| Compound | Symmetry | Case | Theory | Remark | Lowest zone-center optical phonon frequency (negative if imaginary) [cm-1] |
|---|---|---|---|---|---|
| MgSiNSb | No. 156 | +2% uniaxial strain along [0001] | SevenNet-0+D3(BJ) (machine-learned potential) | doubtful: it relaxed to a cell whose proportions differ from the given one's by over 8% | 93.83 |
| Zr5MoN6 | No. 187 | - | PET-OMAD-S (machine-learned potential) | - | 76.57 |
| ZnCd3S3Se | No. 160 | - | GGA-PBEsol | - | 49.10 |
| Zn3SSe2 | No. 119 | -3% uniaxial strain along [001] | r²SCAN | - | 68.08 |
| Ti2LaKO6 | No. 225 | - | r²SCAN | - | -143.1 |
| Na3InF6 | Fm-3m | at 10 GPa | GGA-PBEsol | - | -174.9 |
| BiGe2SbTe5 | No. 156 | - | rVV10 | - | -57.12 |
| wurtzite AlN | P63mc | on the lattice of GaN | PET-MAD-S 1.6+D3(BJ) (machine-learned potential) | - | 245.1 |
| Sc2GeSiO7 | No. 8 | - | rigid-ion Morse (force field) | - | 108.2 |
| Al2NP | No. 160 | - | LDA | - | 149.3 |
| ordered AlAs0.5Sb0.5 | No. 115 | - | PET-MAD-S 1.6 (machine-learned potential) | - | 83.69 |
| ordered GaP0.5As0.5 | No. 156 | - | GGA-PBEsol | - | 65.05 |